First-principles data

compound; space group; system; theory; remark; CBM effective mass [m_0]
MgZnSeTe; Pmm2; -; WC; -; 0.13
orthorhombic WMo3Te8; Pmm2; +1.6% biaxial strain in the (010) plane, other dimensions held; TASK; -; 0.77
monoclinic Hf2SiN4; Cc; -; DFT-PBE; -; 1.39
monoclinic ScGa3N4; Pm; -; DFT-PBEsol; -; 0.22
ZnGa2S4; I-4; on the lattice of ZnGa2Se4; DFT (LDA); -; 0.19
rhombohedral Sb2STe2; R3m; -; PBEsol+D3(BJ); doubtful: the gap is so narrow that the bands may be inverted; 0.14
monoclinic SnSiO4; P2_1; -; RPBE; -; 0.58
hexagonal WMoTe4; P-6m2; -; r2SCAN+rVV10; -; 0.47